Calculated properties

| Crystal | System | Theory | Remark | Result |
|---|---|---|---|---|
| amorphous mixed oxide of indium, gallium and zinc in the atomic proportions 1:2:1 | defect-free | HSE06 ΔSCF on r²SCAN geometries | such values missed their lab check; a learned potential made the glass | change in the mean binding-energy difference O 1s less In 3d (relative to crystalline In2O3, highest of 8 quenched samples) 0.31 eV; scatter (1σ) of the change in the mean binding-energy difference O 1s less In 3d (over 8 quenched samples) 0.09 eV; change in the mean binding-energy difference O 1s less Zn 2p (relative to crystalline ZnO, mean over 8 quenched samples) -0.23 eV; change in the mean binding-energy difference O 1s less Zn 2p (relative to crystalline ZnO, lowest of 8 quenched samples) -0.32 eV; change in the mean binding-energy difference O 1s less Zn 2p (relative to crystalline ZnO, highest of 8 quenched samples) -0.13 eV; scatter (1σ) of the change in the mean binding-energy difference O 1s less Zn 2p (over 8 quenched samples) 0.07 eV |
| amorphous mixed oxide of indium, gallium and zinc in the atomic proportions 1:1:2 | defect-free | r²SCAN ΔSCF | such values missed their lab check; a learned potential made the glass | change in the mean binding-energy difference O 1s less In 3d (relative to crystalline In2O3, highest of 8 quenched samples) 0.22 eV; scatter (1σ) of the change in the mean binding-energy difference O 1s less In 3d (over 8 quenched samples) 0.04 eV; change in the mean binding-energy difference O 1s less Zn 2p (relative to crystalline ZnO, mean over 8 quenched samples) -0.37 eV; change in the mean binding-energy difference O 1s less Zn 2p (relative to crystalline ZnO, lowest of 8 quenched samples) -0.50 eV; change in the mean binding-energy difference O 1s less Zn 2p (relative to crystalline ZnO, highest of 8 quenched samples) -0.32 eV; scatter (1σ) of the change in the mean binding-energy difference O 1s less Zn 2p (over 8 quenched samples) 0.06 eV |
| amorphous mixed oxide of indium, gallium and zinc in the atomic proportions 5:1:6 | defect-free, quenched sample 6 | HSE06 ΔSCF on r²SCAN geometries | such values missed their lab check; a learned potential made the glass | change in the mean binding-energy difference O 1s less In 3d (relative to crystalline In2O3) -0.01 eV; change in the mean binding-energy difference O 1s less Ga 2p (relative to crystalline β-Ga2O3) -0.40 eV; change in the mean binding-energy difference O 1s less Zn 2p (relative to crystalline ZnO) -0.37 eV |
| amorphous indium-zinc oxide (1:5 In:Zn) | defect-free, quenched sample 6 | LAK ΔSCF on r²SCAN geometries | such values missed their lab check; a learned potential made the glass | change in the mean binding-energy difference O 1s less In 3d (relative to crystalline In2O3) 0.04 eV; change in the mean binding-energy difference O 1s less Zn 2p (relative to crystalline ZnO) -0.57 eV |
| amorphous indium-gallium oxide (1:2 In:Ga) | defect-free, quenched sample 3 | r²SCAN ΔSCF | such values missed their lab check; a learned potential made the glass | change in the mean binding-energy difference O 1s less In 3d (relative to crystalline In2O3) 0.24 eV; change in the mean binding-energy difference O 1s less Ga 2p (relative to crystalline β-Ga2O3) -0.30 eV |
| a-InGaZnO4 (cooling rate 3 K/ps) | defect-free, quenched sample 6 | r²SCAN ΔSCF | such values missed their lab check; a learned potential made the glass | change in the mean binding-energy difference O 1s less In 3d (relative to crystalline In2O3) 0.14 eV; change in the mean binding-energy difference O 1s less Ga 2p (relative to crystalline β-Ga2O3) -0.27 eV; change in the mean binding-energy difference O 1s less Zn 2p (relative to crystalline ZnO) -0.35 eV |